Simulation summary

Formula & Space group & Case & Method & Remark & Result & lab value \\
\hline
LiCu$_{2}$F$_{6}$ & P321, no. 150 & - & DFT (PBEsol) & doubtful: two programs disagree under PBEsol & atomic volume 10.4 A^3/atom & - \\
Mg$_{2}$Cd$_{8}$S$_{6}$TeSe$_{3}$ & Pm, no. 6 & P = 2 GPa & r2SCAN meta-GGA & - & largest Se–ligand distance in the first coordination shell 2.651 Å; relative change in volume ΔV/V$_{0}$ -3.319 % & - \\
KAuH3 & I4/mmm & - & PET-OMat-S (machine-learned potential) & - & bulk modulus B$_{0}$ 14 GPa & - \\
In$_{5}$Ga$_{3}$As$_{8}$ & Pm, no. 6 & - & r2SCAN meta-GGA & - & density ρ 5.455 g/cm^3; mean nearest-neighbor separation 2.525 Å; unit-cell parameter a 8.421 Å; unit cell dimension b 4.206 Å; c-axis lattice parameter 11.88 Å; conventional-cell β 90.07 ° & - \\
Ti6MoCo5 & Immm & - & SevenNet-0 (machine-learned potential) & - & ΔE$_{f}$ -0.44 eV/atom & - \\
AlO & Imm2 & - & r²SCAN-L & doubtful & electron effective mass 0.76 m_0 & - \\
S & P2$_{1}$/c, no. 14 & - & GLLB-SC & - & calculated minimum direct band gap 3.740 eV & - \\
Rh2Al2Sn & P-3m1 & - & PET-OMAD-S (machine-learned potential) & - & bulk modulus B$_{0}$ 146 GPa & - \\
TiCrPd4 & C2/m & - & r2SCAN meta-GGA & not the ground state; doubtful & lowest q = 0 optical phonon frequency ν$_{opt}$ (minus sign if imaginary) 80.12 cm^-1 & - \\
AlGaN2 & P3m1 & - & DFT (PBEsol) & - & Debye temperature derived from elastic moduli 728.9 K & - \\
Mo2S3 & P21/m & +1.5% biaxial strain in the (001) plane & r2SCAN meta-GGA & - & unit-cell parameter a 6.233 Å; unit cell dimension b 3.254 Å; c-axis lattice parameter 8.614 Å; density ρ 5.626 g/cm^3; mean nearest-neighbor separation 2.384 Å; minimum distance from Mo to its nearest neighbors 2.325 Å & unstrained Mo2S3 (P21/m): density = 5.75 g/cm³ (pycnometry) \\
Cd$_{3}$SbBr$_{3}$ & Pm$\bar{3}$m, no. 221 & - & WC & - & DOS near E$_{F}$ (about ±0.2 eV) 0.173 states/eV per atom & - \\